First-principles data

## CaPtO3 [Cmcm]
r2SCAN meta-GGA results
density: 8.23 g/cm³
energy above competing phases: -16 meV/atom
cohesive energy: 5.05 eV/atom

## La2AlRuO6 [No. 14]
r2SCAN meta-GGA results
shear modulus: 67 GPa
Young's modulus: 180 GPa

## orthorhombic NbO(PO4) [Pnma]
HSE06 hybrid DFT results
computed least direct gap: 4.12 eV
computed band gap with spin-orbit coupling: 4.12 eV

## copper(I) oxide [No. 39]
r2SCAN+U results
net magnetic moment: 0.00 μB per atom